{"formula": "Sr2Cr3As2O2", "sg": "I4/mmm", "xc": "r²SCAN+rVV10", "total magnetic moment per atom [Bohr magnetons per atom]": 0.00}
{"formula": "Ni2CrO5", "sg": "I41/amd", "xc": "r2SCAN", "total magnetic moment per atom [Bohr magnetons per atom]": 0.00}
{"formula": "ScOs3B4", "sg": "Cmcm", "xc": "PBE", "total magnetic moment per atom [Bohr magnetons per atom]": 0.00}
{"formula": "TiNb2Ru3As3", "sg": "Imm2", "xc": "r2SCAN", "total magnetic moment per atom [Bohr magnetons per atom]": 0.00}
{"formula": "KB5O6(OH)4", "sg": "Aea2", "xc": "r²SCAN+rVV10", "total magnetic moment per atom [Bohr magnetons per atom]": 0.00}
{"formula": "V(OH)2", "sg": "P-3m1", "xc": "r²SCAN+rVV10", "total magnetic moment per atom [Bohr magnetons per atom]": 0.00}
{"formula": "K2LiAlF6", "sg": "R-3m", "xc": "PBE", "total magnetic moment per atom [Bohr magnetons per atom]": 0.00}
{"formula": "Cd2PtO4", "sg": "Pbam", "xc": "HSE06", "total magnetic moment per atom [Bohr magnetons per atom]": 0.00}
{"formula": "Ca2ScSi2", "sg": "P4/mbm", "xc": "r2SCAN", "total magnetic moment per atom [Bohr magnetons per atom]": 0.00}
{"formula": "Lu3Mn2CoSi3", "sg": "P4/nmm", "xc": "r2SCAN", "total magnetic moment per atom [Bohr magnetons per atom]": 0.00}
{"formula": "NaTaH4", "sg": "P4/mmm", "xc": "r2SCAN", "total magnetic moment per atom [Bohr magnetons per atom]": 0.00}
{"formula": "Na3SrTaO5", "sg": "P-1", "xc": "r2SCAN", "total magnetic moment per atom [Bohr magnetons per atom]": 0.00}
{"formula": "Ta9Ni2Os2C7", "sg": "I4/mmm", "xc": "r2SCAN", "total magnetic moment per atom [Bohr magnetons per atom]": 0.00}
{"formula": "NaScSe2", "sg": "P-3m1", "xc": "r2SCAN", "total magnetic moment per atom [Bohr magnetons per atom]": 0.00}
{"formula": "VFeAs2", "sg": "P21/m", "xc": "r2SCAN", "total magnetic moment per atom [Bohr magnetons per atom]": 0.00}
{"formula": "AcAuSb", "sg": "P63/mmc", "xc": "r2SCAN", "total magnetic moment per atom [Bohr magnetons per atom]": 0.00}
{"formula": "Cs2SrTa2O7", "sg": "Cmmm", "xc": "r²SCAN+rVV10", "total magnetic moment per atom [Bohr magnetons per atom]": 0.00}
{"formula": "Nd2GeS", "sg": "I41/amd", "xc": "r²SCAN+rVV10", "remark": "4f moments left out", "total magnetic moment per atom [Bohr magnetons per atom]": 0.00}
{"formula": "Tb2MgCoO6", "sg": "P21/c", "xc": "r²SCAN+U", "remark": "4f moments left out", "total magnetic moment per atom [Bohr magnetons per atom]": 0.00}
{"formula": "Zr3Ti2Cu3", "sg": "P63/mcm", "xc": "r2SCAN", "total magnetic moment per atom [Bohr magnetons per atom]": 0.00}
{"formula": "IrGe", "sg": "C2/m", "xc": "r2SCAN", "total magnetic moment per atom [Bohr magnetons per atom]": 0.00}
{"formula": "Cu2ZnO4", "sg": "I41/amd", "xc": "r2SCAN", "total magnetic moment per atom [Bohr magnetons per atom]": 0.00}
{"formula": "EuIF", "sg": "Pnma", "xc": "r²SCAN+rVV10", "total magnetic moment per atom [Bohr magnetons per atom]": 2.33}
{"formula": "ScOs2B3", "sg": "Cmcm", "xc": "r2SCAN", "total magnetic moment per atom [Bohr magnetons per atom]": 0.00}